Compound, Space group, Functional, Result
Cs2TiBr4Cl2, "I4/mmm, #139", optB88-vdW, elastic stiffness coefficient c33 22.60 GPa; elastic stiffness coefficient c44 10.22 GPa; Poisson's ratio from the Hill-averaged bulk and shear moduli 0.279; longitudinal wave speed c_L in a polycrystal 2.545 km/s; transverse sound velocity v_t of the polycrystalline aggregate 1.409 km/s; Debye temperature from elastic constants 145.9 K
CoCuSn2, P-3m1, HISS, calculated VBM–CBM gap 0.00 eV